* a single Cu adatom at a close-packed step, with Ag in every second site of its edge, of Cu(100): RPBE (remark: the adatom is metastable, as it's lower once it enters or rearranges the surface; the added element's arrangement is assumed) adatom energy at the step bottom relative to the terrace -0.352 eV